With GGA-PBE, we obtain for cubic MnN [Fm-3m, cubic] (remark: doubtful: it includes the strain energy of another functional's geometry) an energy relative to zinc blende of 108.4 meV per atom.

Calculations on rock-salt AlSb [Fm-3m, cubic] with PET-OMat-S (machine-learned potential) yield an energy relative to zinc blende of 222.7 meV per atom.

With PET-OMat-S (machine-learned potential), we obtain for cubic ZnSe [Fm-3m, cubic] (remark: doubtful: it includes the strain energy of another functional's geometry) an energy relative to zinc blende of 314.4 meV per atom.

With TPSS, we obtain for CdS [P-6m2] (remark: doubtful: it includes the strain energy of another functional's geometry) an energy relative to zinc blende of 257.1 meV per atom.

With r2SCAN+D3(BJ), we obtain for hexagonal ZnS [P6422, hexagonal] an energy relative to zinc blende of 176.7 meV per atom.

Calculations on orthorhombic InSb [Immm, orthorhombic] with SCAN (remark: doubtful: it includes the strain energy of another functional's geometry) yield an energy relative to zinc blende of 140.6 meV per atom.

With LDA (VWN), we obtain for hexagonal AlN [P-6m2, hexagonal] (remark: doubtful: it includes the strain energy of another functional's geometry) an energy relative to zinc blende of 759.6 meV per atom.

With PBE+D3(BJ), we obtain for CuI [P4/nmm] an energy relative to zinc blende of 0.14 meV per atom.